LC-ωPBE-D3(BJ)/SMD//B3LYP-D4 gives the aqueous-phase reaction between H₂O and SiH(OH)(SiH₃)(OSiH₃) forming Si(OH)₂(SiH₃)(OSiH₃) and H₂ (1 M undissociated species in pure water, implicit solvent only) (remark: checked against only a few measurements) a Gibbs energy of reaction at 25 °C of -87.3 kJ/mol.
HSE06 predicts that a N-on-O substitution in anatase TiO₂ (charge +2, spin 1/2, about Cs symmetry, nucleus: Ti with 5 O at 1.84 to 1.96 Å and 1 N at 2.08 Å, 2.08 Å from the atom with the most spin) (remark: this charge is never the stable one) has an isotropic ⁴⁷Ti hyperfine coupling a of 2.44 MHz, an axial ⁴⁷Ti hyperfine coupling b (A∥ = a + 2b) of 0.20 MHz, a quadrupole coupling eQVzz/h of ⁴⁷Ti of 36.0 MHz, a field-gradient asymmetry η of 0.33, a net spin on the atom (in its Voronoi cell) of -0.009 electrons and a net s spin on the atom (in its PAW sphere) of -0.001 electrons.